Calculated properties

Within PBEsol on HSE06 geometries, the Sn–O complex (Sn_{C}–O_{C}) in diamond (C) (charge +1, spin 1/2, about Cs symmetry, nucleus: C with 4 C at 1.51 to 1.56 Å, 1.51 Å from the atom with the most spin) is found to have a ¹³C isotropic hyperfine parameter a_iso of -11.9 MHz, an anisotropic ¹³C HFC A_aniso (A∥ = A_iso + 2A_aniso) of -0.94 MHz and a net unpaired spin inside the atomic Voronoi polyhedron of -0.001 electrons.
Cr on Si's site in 3C-SiC (F-43m) (3C polytype, charge +1, spin 1/2, about D2d symmetry, nucleus: C with 4 Si at 1.88 to 1.89 Å, 3.62 Å from the atom with the most spin, mean of 8 alike) was studied in r2SCAN on HSE06 geometries (remark: in a test radical the isotropic part was over 25% off the all-electron value), where its ¹³C isotropic hyperfine parameter a_iso equals 0.56 MHz and its anisotropic ¹³C HFC A_aniso (A∥ = A_iso + 2A_aniso) equals 0.42 MHz.